Simulation summary

Calculations on BeRaCl4 [I4_1/a] with DFT (LDA) yield a reflectance at a wavelength of 58.4 nm from time-dependent density functional theory of 12.9 %, a reflectance at a wavelength of 30.4 nm from time-dependent density functional theory of 0.35 %, a TDDFT absorption depth at 58.4 nm of 9.2 nm, a TDDFT absorption depth at 30.4 nm of 172.0 nm and an attenuation length at λ = 30.4 nm normalized to its value at λ = 58.4 nm of 18.7.
With DFT (LDA), we obtain for Rh3Os4B4 [Fmmm] a reflectance at a wavelength of 58.4 nm from time-dependent density functional theory of 25.3 %, a reflectance at a wavelength of 30.4 nm from time-dependent density functional theory of 1.87 %, a TDDFT absorption depth at 58.4 nm of 4.9 nm and a TDDFT absorption depth at 30.4 nm of 17.3 nm.
With DFT (LDA), we obtain for CrHfB4 [Cmmm] a reflectance at a wavelength of 58.4 nm from time-dependent density functional theory of 33.6 %, a reflectance at a wavelength of 30.4 nm from time-dependent density functional theory of 1.32 %, a TDDFT absorption depth at 58.4 nm of 7.4 nm and a TDDFT absorption depth at 30.4 nm of 13.4 nm.
Calculations on Co8S9Cl60 [C2] with DFT-r2SCAN yield a reflectance at a wavelength of 58.4 nm from time-dependent density functional theory of 11.1 %, a reflectance at a wavelength of 30.4 nm from time-dependent density functional theory of 0.38 %, a TDDFT absorption depth at 58.4 nm of 9.3 nm, a TDDFT absorption depth at 30.4 nm of 157.5 nm and an attenuation length at λ = 30.4 nm normalized to its value at λ = 58.4 nm of 17.0.
Calculations on MgCaLi [Cmcm] with DFT-r2SCAN yield a reflectance at a wavelength of 58.4 nm from time-dependent density functional theory of 0.00 %, a reflectance at a wavelength of 30.4 nm from time-dependent density functional theory of 0.23 %, a TDDFT absorption depth at 58.4 nm of 579.9 nm and a TDDFT absorption depth at 30.4 nm of 50.5 nm.
With DFT-r2SCAN, we obtain for Re2Si [Pnma] a reflectance at a wavelength of 58.4 nm from time-dependent density functional theory of 46.1 %, a reflectance at a wavelength of 30.4 nm from time-dependent density functional theory of 0.35 %, a TDDFT absorption depth at 58.4 nm of 5.6 nm and a TDDFT absorption depth at 30.4 nm of 46.1 nm.
With DFT (LDA), we obtain for platinum monoboride (PtB) [P-3m1] a reflectance at a wavelength of 58.4 nm from time-dependent density functional theory of 24.8 %, a reflectance at a wavelength of 30.4 nm from time-dependent density functional theory of 2.08 %, a TDDFT absorption depth at 58.4 nm of 5.7 nm and a TDDFT absorption depth at 30.4 nm of 12.8 nm.
With DFT-r2SCAN, we obtain for LiNbO3-type magnesium metagermanate a reflectance at a wavelength of 58.4 nm from time-dependent density functional theory of 20.7 %, a reflectance at a wavelength of 30.4 nm from time-dependent density functional theory of 0.84 %, a TDDFT absorption depth at 58.4 nm of 6.4 nm and a TDDFT absorption depth at 30.4 nm of 23.2 nm.